Calculated properties

a free-standing (110) film of 5 cation layers cut from rock salt (Fm-3m) GaN (bare) was studied in r2SCAN+rVV10 (remark: not checked against measurements; it may have no barrier to the lower form; only metastable), where its surface stress along the cell's 2.98 Å edge (positive if tensile) equals -4.48 N/m, its surface stress perpendicular to the cell's 2.98 Å edge (positive if tensile) equals 8.15 N/m and its magnitude of the shear surface stress along the cell's 2.98 Å edge equals 0.04 N/m.